{"compound": "the intermediate in the aqueous oxidation of the Si-Ge bond of Si(OH)3-Ge(GeH3)3 (a cluster model of SiGe) by HO2⁻", "system": "3 further explicit waters, etchant at 1 mol/L, multistep oxidation; at this point: adduct", "method": "ωB97M-V/SMD//B3LYP-D4", "Wiberg index of the scissile Si–Ge bond to the leaving group": 0.75, "IAO-derived charge of the silicon center [e]": 1.60, "partial charge on the leaving germanium from intrinsic atomic orbital analysis [e]": -0.22}
{"compound": "intermediate in the aqueous oxidation of the Si-Ge bond of Si(GeH3)(SiH3)(OH)-GeH3 (a cluster model of SiGe) by H2O2", "system": "3 further explicit waters, etchant at 1 mol/L, multistep oxidation; at this point: adduct", "method": "ωB97M-V/SMD//B3LYP-D4", "Wiberg index of the scissile Si–Ge bond to the leaving group": 0.74, "IAO-derived charge of the silicon center [e]": 0.77, "partial charge on the leaving germanium from intrinsic atomic orbital analysis [e]": 0.00}
{"compound": "TS2 for Si–Ge bond cleavage in Si(GeH3)(OH)2-GeH3 (SiGe cluster model) by aqueous OH⁻", "system": "6 further explicit waters, etchant at 1 mol/L, associative path; at this point: Si-Ge breaks", "method": "ωB97M-V/SMD//B3LYP-D4", "Wiberg index of the scissile Si–Ge bond to the leaving group": 0.45, "IAO-derived charge of the silicon center [e]": 1.41, "partial charge on the leaving germanium from intrinsic atomic orbital analysis [e]": -0.21}
{"compound": "second intermediate in the aqueous cleavage of the Si-Ge bond of SiH-Ge at a corner of a ten-atom cage cut from silicon and capped with H, as on a (111) face, with Si elsewhere (a cluster model of SiGe) by HF", "system": "3 further explicit waters, etchant at 1 mol/L, associative path; at this point: with the bond broken and a new group on the center", "method": "ωB97M-V/SMD//B3LYP-D4", "Wiberg index of the scissile Si–Ge bond to the leaving group": 0.06, "IAO-derived charge of the silicon center [e]": 0.70, "partial charge on the leaving germanium from intrinsic atomic orbital analysis [e]": -0.29, "WBI(Si–F, new bond)": 0.54}